{"formula": "Ru(0001) with an adsorbed PhEt layer", "case": "1.59 nm² cell, PhEt: ethylbenzene", "xc": "rev-vdW-DF2", "work function at a coverage of 2.5 per nm² [eV]": 3.46, "mean net charge per adsorbate from Bader analysis, coverage 2.5 per nm² [e]": -0.55}
{"formula": "the reaction hfac* → CHC(CF3)O* + CF3CO* on Rh(111)", "case": "hfac: hexafluoroacetylacetonate", "xc": "harmonic transition-state theory on RPBE//rev-vdW-DF2", "log10 of the forward rate coefficient in s⁻¹ at 200 °C": 7.7, "log10 of the forward rate coefficient in s⁻¹ at 300 °C": 8.7, "log10 of the forward rate coefficient in s⁻¹ at 400 °C": 9.5, "base-10 logarithm of the per-site reverse rate constant in s⁻¹ at 300 °C and unit coverages": 4.8}
{"formula": "hydrogenated amorphous SiC with 42 atomic percent hydrogen (simulated as Si₄₀C₄₄H₆₀)", "case": "reaction Si-H + NH3 → Si-NH2 + H2 of one molecule with one Si-H bond, at one 1.49 Å bond picked for a low transition state, with the attacked Si bonded to 1 H and 3 C, and the leaving H to 1 Si", "xc": "r2SCAN+rVV10", "remark": "the glass is a bond-switching model; the highest of 2 saddles; rough, as the saddle's unstable mode wasn't resolved", "ZPE correction to the TS energy (relative to the gas-phase molecule and the empty glass) [eV]": 0.09}
{"formula": "SrAg2Ge2", "sg": "I4/mmm", "case": "r2SCAN structure", "xc": "HSE06 + Boltzmann transport with a constant mean free path", "remark": "the same calculation in r2SCAN missed its lab check; a component's sign depends on the scattering that is assumed", "low-field Hall coefficient R0 for H ∥ a at T = 295 K [×10⁻¹⁰ m³/C]": -0.133, "low-field ordinary RH (295 K, H ∥ c) [×10⁻¹⁰ m³/C]": -0.589, "directionally averaged low-field Hall coefficient R0 at T = 295 K [×10⁻¹⁰ m³/C]": -0.285}
{"formula": "amorphous Ga-Zn mixed oxide with a molar Ga-to-Zn ratio of 1:1", "case": "O atom (bonded to 1 Ga and 3 Zn; 2.89 Å from the defect) at an O vacancy (charge 0; the missing O was bonded to 3 Ga; nearest metals Ga at 1.5 Å, Ga at 1.7 Å, Ga at 2.7 Å, Zn at 3.1 Å and Zn at 3.2 Å)", "xc": "LAK on r2SCAN geometries", "remark": "such values missed their lab check; a learned potential made the glass", "¹⁷O quadrupole coupling C_Q (eQV_zz/h) [MHz]": 2.60}
{"formula": "amorphous InGaZnO4 of low density (4.75 g/cm³)", "case": "O atom (neighbours Zn at 1.85 Å (which has 3 O), Ga at 1.89 Å (4 O), In at 2.12 Å (3 O); 2.71 Å from the defect) at an O vacancy holding one H (charge +1; as H on metal; the missing O was bonded to 2 In and 1 Zn; nearest metals In at 2.1 Å, Zn at 2.5 Å, In at 2.6 Å, Zn at 2.9 Å and Zn at 3.7 Å)", "xc": "HSE06 on r2SCAN geometries", "remark": "such values missed their lab check; a learned potential made the glass", "¹⁷O quadrupole coupling C_Q (eQV_zz/h) [MHz]": 4.85, "asymmetry parameter η of the electric field gradient tensor": 0.84}
{"formula": "uncovered (110) face of molybdenum", "case": "C atom (in C2H5; bonded to 2 H and C, and to 3 Mo of the surface) of the adsorbed product of the step ZnEt2 → ZnEt* + Et*, coverage 0.89 per nm²", "xc": "r2SCAN ΔSCF on r2SCAN+rVV10 geometries", "remark": "its lab check passed, but had no case like this; the product may have lower forms", "C 1s binding energy (referenced to the Fermi level, calibrated to one measured line) [eV]": 284.57}
{"formula": "OOH* → O₂* + H* on Cu(111)", "xc": "r2SCAN+rVV10//rev-vdW-DF2", "remark": "the same calculation in rev-vdW-DF2 missed its lab check", "activation barrier relative to the adsorbed reactant [eV]": 1.31}
{"formula": "a 5-atom Mo cluster on W(110)", "case": "lowest form found, unreacted with the surface", "xc": "RPBE", "remark": "the same calculation in r2SCAN+rVV10 missed its lab check", "binding energy per atom relative to isolated adatoms (positive = bound) [eV]": 0.22, "dissociation energy for loss of one atom as an isolated adatom [eV]": 0.22, "energy per atom relative to the bulk metal [eV]": 0.38, "cohesive energy per atom of the adsorbed cluster, including its bonding to the surface, vs. free atoms (positive = bound) [eV]": 5.27, "energy required to break up into separate 3- and 2-atom clusters on the surface [eV]": 0.57}
{"formula": "AlAs", "case": "Fe-on-Al substitution (FeAl), neutral, 5 unpaired electrons", "xc": "PBEsol (partly with r2SCAN force constants) + T-matrix and Boltzmann transport", "remark": "the same calculation in r2SCAN missed its lab check; leaves out scattering by the defect's spin or reorientation", "κph (T = 300 K, n_def = 1 × 10¹⁷ cm⁻³) [W/(m·K)]": 70.5, "kL (300 K, defect conc. 1e18 cm⁻³) [W/(m·K)]": 69.9, "phonon thermal conductivity at 300 K and a defect density of 1 × 10¹⁹ cm⁻³ [W/(m·K)]": 64.8, "lattice thermal conductivity at 300 K for a defect concentration of 1 × 10²⁰ cm⁻³ [W/(m·K)]": 42.7, "kL (300 K, defect conc. 1e21 cm⁻³) [W/(m·K)]": 17.5}
{"formula": "gas-phase reaction SeCl(NHtBu) → SeCl + NHtBu", "xc": "ωB97M(2)//PBE0-D3(BJ)", "remark": "not checked against measurements", "bond dissociation energy at 298 K (as an enthalpy) [kJ mol⁻¹]": 258.2}
{"formula": "aqueous cleavage of the Hf-O bond of Hf(OH)3-OTi(OH)3 (a cluster model of doped or mixed HfO2) by OH⁻", "case": "3 further explicit waters, etchant at 1 mol/L, hydrolysis", "xc": "ωB97M-V/SMD//B3LYP-D4", "remark": "this method missed its lab check; includes the metal's uptake of water; the metal may hold too few waters; forms with a further bridge, which can be much lower, were left out", "Gibbs energy change ΔG for forming the prereaction complex from the separated reactants at 25 °C [kJ mol⁻¹]": -95.6, "Gibbs energy of activation Δ‡G from separated reactants (hafnium–oxygen bond cleavage, T = 25 °C) [kJ mol⁻¹]": -26.1, "G_rel of the product complex (25 °C, reference: infinitely separated reactants) [kJ mol⁻¹]": -62.6}
{"formula": "Al(CH₃)Cl₂(ads) → AlCl₂(ads) + CH₃(ads) on mixed-terminated (Al/Ni) NiAl(110)", "xc": "optB88-vdW//rev-vdW-DF2", "remark": "the same calculation in rev-vdW-DF2 missed its lab check", "activation barrier relative to the adsorbed reactant [eV]": 0.73, "transition-state energy referenced to the vapor-phase reactant [eV]": -0.85}
{"formula": "ZrPtSi", "sg": "#62", "case": "r2SCAN structure, axes b < a < c", "xc": "r2SCAN + spin-orbit coupling", "remark": "its Fermi surface is small, so slight doping could change this greatly", "Fermi velocity averaged over the Fermi surface [×10⁵ m/s]": 3.06}
{"formula": "monoclinic (P21/c) ZrO2 with Al on 6.25% of the cation sites, compensating vacancies on 1.56% of the O sites and uncompensated vacancies on 3.12% of the O sites", "case": "stress-free, one quasi-random Zr30Al2O61 cell", "xc": "HSE06 on r2SCAN+rVV10 geometries", "remark": "not checked against measurements", "energy of the highest filled state with respect to the polar Pca2_1 phase's, with the anions as the alignment reference [eV]": 0.34, "conduction-band-minimum shift from the polar Pca21 phase's value, anion-aligned [eV]": 0.24}
{"formula": "hydroxylated monoclinic HfO2(-111), with 2.3 terminal OH and 2.3 bridging OH per nm²", "case": "F atom (bonded to W; F-W 1.86 Å) of intact adsorbed WF6, coverage 0.76 per nm²", "xc": "HSE06 ΔSCF on r2SCAN+rVV10 geometries", "remark": "not checked against measurements", "F 1s binding energy shift relative to F bonded to W in gas-phase WF₆ [eV]": -3.44}
{"formula": "non-crystalline In–Ga–Zn oxide with [In]:[Ga]:[Zn] = 3:1:1", "case": "Ga atom (with a share of the trapped electrons; neighbours O at 1.87, 1.91 and 1.92 Å; nearest metal In at 2.66 Å; 1.61 Å from the defect) at an O vacancy (charge 0; the missing O was bonded to 3 In and 1 Ga; nearest metals Ga at 1.6 Å, In at 1.8 Å, In at 2.4 Å, In at 2.7 Å and In at 3.4 Å)", "xc": "DFT-r2SCAN", "remark": "such values missed their lab check; a learned potential made the glass", "quadrupole interaction constant C_Q of the ⁷¹Ga nucleus [MHz]": -16.9, "asymmetry parameter η of the electric field gradient tensor": 0.72}
{"formula": "α-quartz SiO2(0001) with 9.7 geminal silanols per nm²", "case": "surface O atom (bonded to H and Si, and to Zr of the adsorbate; donating an H bond to O; 0.1 Å above the adsorbate-free surface's top heavy atom; one of 2 alike) beside intact adsorbed ZrCl4, coverage 0.70 per nm²", "xc": "HSE06 ΔSCF on r2SCAN+rVV10 geometries", "remark": "its lab check passed, but had no case like this", "O 1s binding energy (referenced to the vacuum level of the adsorbate-free surface, calibrated to one measured line) [eV]": 538.92, "binding energy offset of the oxygen 1s photoemission peak from the substrate's own peak [eV]": 0.94}
{"formula": "Ni₂In₃", "sg": "#164", "case": "r2SCAN structure", "xc": "DFT-PBEsol", "ballistic conductance per unit area across the (0001) plane [×10¹⁵ S/m²]": 0.440, "ballistic conductance per unit area across the (10-10) plane [×10¹⁵ S/m²]": 0.564, "ballistic conductance per unit area across the (11-20) plane [×10¹⁵ S/m²]": 0.551, "ballistic conductance per unit area across the (10-11) plane [×10¹⁵ S/m²]": 0.538}
{"formula": "HCN* → CN* + H* on the Al-terminated θ-CuAl₂(001) surface", "xc": "harmonic transition-state theory on optB88-vdW//rev-vdW-DF2", "remark": "the same calculation in rev-vdW-DF2 missed its lab check on barriers; the surface itself rearranges", "log10 of the forward rate coefficient in s⁻¹ at 200 °C": 3.9, "log10 of the forward rate coefficient in s⁻¹ at 300 °C": 5.6, "log10 of the forward rate coefficient in s⁻¹ at 400 °C": 6.8, "base-10 logarithm of the per-site reverse rate constant in s⁻¹ at 300 °C and unit coverages": 8.2, "log10 of the reaction probability per incident gas molecule at 300 °C": 0.0}
{"formula": "initially bare Al(111), after adsorbing 4.8 N per nm²", "case": "reaction N(g) → N(surface), 0.83 nm² cell", "xc": "rev-vdW-DF2//r2SCAN+rVV10", "remark": "r2SCAN+rVV10 missed its lab check; a rebuilt layer, which a real surface needn't reach", "mean reaction energy between zero coverage and this coverage [eV]": -6.75}
{"formula": "gas-phase reaction CHICO → CHI + CO", "xc": "ωB97M(2)//PBE0-D3(BJ)", "remark": "not checked against measurements; a ground state's spin is unsure", "ΔHr(T = 298 K) [kJ mol⁻¹]": 279.5}
{"formula": "RuSi(110) surface in the CsCl structure, terminated by Ru and Si together, with adsorbed Cl atoms", "case": "0.97 nm² cell", "xc": "rev-vdW-DF2", "work function at a coverage of 1.0 per nm² [eV]": 5.36, "mean net charge per adsorbate from Bader analysis, coverage 1.0 per nm² [e]": -0.49, "work function at a coverage of 3.1 per nm² [eV]": 5.27, "mean net charge per adsorbate from Bader analysis, coverage 3.1 per nm² [e]": -0.52, "work function at a coverage of 4.1 per nm² [eV]": 5.19, "mean net charge per adsorbate from Bader analysis, coverage 4.1 per nm² [e]": -0.53}
{"formula": "aqueous conversion of [Co(C3H4N2)(OH)(H2O)4]⁺ (octahedral, quartet, ligand bound by 1 ring N, protonated at ring N) to [Co(C3H4N2)(OH)(H2O)3]⁺ (trigonal bipyramidal, quartet, ligand bound by 1 ring N, protonated at ring N)", "case": "balanced by liquid water; ligand, in any protonation state: imidazole", "xc": "r2SCAN-D4/SMD//B3LYP-D4 with no outer waters", "remark": "not checked against measurements", "ΔG⦵ at 25 °C [kJ mol⁻¹]": 3.8}
{"formula": "the gas-phase reaction AlF2Cl → AlF2 + Cl", "xc": "ωB97M(2)//PBE0-D3(BJ)", "remark": "not checked against measurements", "bond dissociation energy at 298 K (as an enthalpy) [kJ mol⁻¹]": 477.9}
{"formula": "the gas-phase dissociation RuCpEt(CO)2 → RuCpEt(CO) + CO", "xc": "B2GP-PLYP-D3(BJ)//ωB97X-D3(BJ)", "remark": "not checked against measurements", "bond dissociation energy at 0 K [eV]": 1.68}
{"formula": "[WO₂F(OH)(H₂O)₂] species in an aqueous medium", "case": "distorted octahedral, singlet", "xc": "B3LYP-D4/C-PCM with no outer waters", "bond length d(W-F) [Å]": 1.933, "W–oxo bond length [Å]": 1.733, "r(W-OH) [Å]": 1.921, "distance from W to the nearest coordinated water oxygen [Å]": 2.318, "max. tungsten–water bond length r(W–Ow) [Å]": 2.351}
{"formula": "dissociation of adsorbed SiClCH₂CHCH₂ into adsorbed SiCH₂CHCH₂ and an adsorbed Cl atom on Si-terminated IrSi(011) (axes b < a < c)", "xc": "r2SCAN+rVV10//rev-vdW-DF2", "remark": "the same calculation in rev-vdW-DF2 missed its lab check; the saddle has no imaginary mode on a rigid slab", "activation barrier relative to the adsorbed reactant [eV]": 0.47}
{"formula": "NH3 adsorbed on diamond(100)-(2×1), with one H on each dimer atom", "case": "coverage 0.99 per nm², intact", "xc": "HSE06-D3//r2SCAN+rVV10", "remark": "not checked against measurements", "adsorption energy (negative if bound) [eV]": -0.14}
{"formula": "Mg on Ti's site in amorphous Ti42C17N41", "case": "mean over sites", "xc": "DFT-r2SCAN", "remark": "a learned potential made the glass", "Bader partial charge of magnesium [e]": 1.70, "Bader volume of Mg [Å³]": 4.8, "Mg magnetic moment [μB]": 0.0, "shortest interatomic distance from Mg [Å]": 2.01}
{"formula": "(Ga, Ta) co-doped monoclinic Hf₀.₅Zr₀.₅O₂ (P21/c) with 12.5% Ga and 12.5% Ta on the cation sites", "case": "stress-free, one quasi-random Hf12Zr12Ga4Ta4O64 cell", "xc": "r2SCAN+rVV10", "remark": "not checked against measurements", "mean electronic dielectric constant": 4.78}
{"formula": "intermediate of the gas-phase reaction Hf(N(CH3)2)3Cp + HOSiH2OSiH2OH → Hf(OSiH2OSiH2OH)(N(CH3)2)3 + CpH", "case": "singlet, whose only reacting bonds are the old H-O and the new Hf-O and the new H-C, off the path; path: proton relay through the neighboring OH; second reactant: a molecular model of a pair of neighbouring silanols; surface modeled: silica", "xc": "ωB97M-V//ωB97X-D3(BJ)", "remark": "not checked against measurements", "enthalpy minus the summed enthalpies of the isolated reactants, all at 298 K [kJ mol⁻¹]": -80.1}